Computed values

Crystal & System & Theory & Remark & Nuclear quadrupole coupling constant C_Q of ¹⁷O [MHz] \\
\hline
low-density non-crystalline InGaZnO4 (mass density 4.75 g/cm³) & O atom (bonded to 2 In and 1 Ga; 2.93 Å from the defect) at interstitial H (charge -1; as H on metal; nearest metals Zn at 1.7 Å, In at 1.9 Å, In at 3.4 Å, Zn at 3.5 Å and Ga at 3.5 Å) & LAK on r2SCAN geometries & such values missed their lab check; a learned potential made the glass; usually not the lowest form at this charge; includes a lasting rearrangement of the glass & 5.01 \\